With rev-vdW-DF2, we obtain for TaWC2 in R-3m (under uniaxial strain of +2.4% in the [1-100] direction) an average electron speed at the Fermi level of 7.050 10⁵ m/s. Calculations on FeCo3S8 in R-3 with LDA (VWN) yield a theoretical VBM–CBM gap of 0.00 eV. With PBE, we obtain for TaVSe5 in Pm a crystallographic density Dx of 4.397 g/cm3, an avg. NN distance rNN of 2.348 Å, an a of 7.462 Å, a lattice constant b of 4.029 Å, a c of 7.997 Å and a β (conventional cell) of 100.1 deg. With LDA, we obtain for CuCd4As3 in P-6m2 (P = 0.5 GPa) a theoretical VBM–CBM gap of 0.00 eV. Calculations on MoW2 in P-3m1 (in the unit cell of TiW2) with PBE yield an average DOS within approximately ±0.2 eV of the Fermi level of 0.489 states/eV per atom and an average electron speed at the Fermi level of 8.050 10⁵ m/s. Calculations on In5AlN6 in Pmm2 with B3LYP yield a theoretical min. direct gap of 1.232 eV. Calculations on WGeO4 in Cmmm with PBEsol yield a crystallographic density Dx of 8.620 g/cm3, an avg. NN distance rNN of 1.908 Å, an a of 6.505 Å, a lattice constant b of 6.761 Å, a c of 2.808 Å and an average distance from the W site to its 6 nearest neighbors of 2.020 Å. With PET-OMat-S (machine-learned potential), we obtain for La2ScAlO6 in I4/m a cell volume per atom of 12.3 A^3/atom. Calculations on Ni5Ge3 in C2/c (under uniaxial strain of -2% in the [001] direction) with PBEsol yield an a of 10.71 Å, a lattice constant b of 6.686 Å, a c of 6.160 Å, a crystallographic density Dx of 8.912 g/cm3, an avg. NN distance rNN of 2.361 Å and a min. Ni–1NN distance of 2.330 Å. Calculations on Heusler LiAg2Sn with r²SCAN yield an enthalpy of formation of -0.21 eV per atom. With HSE06@PBE, we obtain for a 2D sheet of BiNbS2Se2 (remark: doubtful: the step to a band edge, which was taken from another method's bands, may not hold here) an electron affinity (EA) of 4.77 eV. Calculations on V3WO8 in Cmmm with optB86b-vdW yield a net spin moment of 0.41 Bohr magnetons per atom. With PBE, we obtain for Ge2Sc2Te5 in Cm a hole effective mass (harmonic mean over directions) of 0.207 m0. With LDA, we obtain for Al4P2AsSb in Pmm2 a cell volume per atom of 22.5 A^3/atom. With revPBE, we obtain for NbSi6C7 in R3m (remark: doubtful: it includes the strain energy of another functional's geometry) an enthalpy of formation of -0.11 eV per atom. With r²SCAN, we obtain for In5AlP6 in P-4m2 (P = 6 GPa) a cell volume per atom of 23.1 A^3/atom. Calculations on C14 NbFe2 with PBEsol yield a net spin moment of 0.70 Bohr magnetons per atom. With PBEsol, we obtain for CoCu2Al3 in Fmm2 (at 10 GPa) (remark: doubtful) a min. Co–1NN distance of 2.485 Å. Calculations on EuRu2GaAs in I4mm with MACE-MPA-0 (machine-learned potential) (remark: without LO-TO splitting) yield a maximum zone-center phonon frequency (no LO-TO splitting) of 260 cm⁻¹. Calculations on B3AsSb2 in P3m1 with PBE yield a crystallographic density Dx of 5.741 g/cm3, an avg. NN distance rNN of 2.182 Å, an a of 3.616 Å, a c of 17.93 Å and an average distance from the B site to its 4 nearest neighbors of 2.224 Å. Calculations on Mg4SSe2Te in P3m1 with PBEsol yield a lowest zone-center optical phonon frequency (negative if imaginary) of 32.98 cm⁻¹. With LDA, we obtain for Li3Ag3H5Br in P3m1 an average DOS within approximately ±0.4 eV of the Fermi level of 0.086 states/eV per atom. With PBE, we obtain for PdAu3 in C2/m (+2.4% (100) biaxial strain) an average DOS within approximately ±0.2 eV of the Fermi level of 0.340 states/eV per atom and a ⟨σ∥⟩ (tension positive) of 3.314 GPa. Calculations on TaRuSi in Ima2 (-1% biaxial strain in the (001) plane) with PBEsol yield an average DOS within approximately ±0.4 eV of the Fermi level of 0.679 states/eV per atom, an elastic strain energy of 3.833 meV per atom and a ⟨σ∥⟩ (tension positive) of -4.094 GPa. Calculations on GeSiO4 in Cmmm (+0.5% (100) biaxial strain) with rigid-ion Morse (force field) yield an elastic strain energy of 0.766 meV per atom and a ⟨σ∥⟩ (tension positive) of 2.757 GPa. With SevenNet-0 (machine-learned potential), we obtain for LaTiFe4Si4 in C2/m a lowest zone-center optical phonon frequency (negative if imaginary) of 73.66 cm⁻¹. With PBEsol, we obtain for RbH in Fm-3m (in the unit cell of KH) an avg. NN distance rNN of 2.788 Å and an average distance from the Rb site to its 6 nearest neighbors of 2.788 Å. With optB88-vdW, we obtain for SrPbZr2O6 in P4/mmm (remark: doubtful: it includes the strain energy of another functional's geometry) an enthalpy of formation of -3.25 eV per atom. With PBE+D3(BJ), we obtain for Ga2Al3P3As2 in R3m (under uniaxial strain of +1.5% in the [0001] direction) a theoretical min. direct gap of 1.133 eV. With PBEsol, we obtain for rhombohedral double perovskite Ba2BiTaO6 (-2% (0001) biaxial strain) a cell volume per atom of 15.4 A^3/atom. Calculations on AsSbSTe2 in R3m with r²SCAN yield a theoretical VBM–CBM gap of 0.38 eV. With HSE06@PBE, we obtain for Tl6AsSbO6 in Cm a theoretical VBM–CBM gap of 2.00 eV.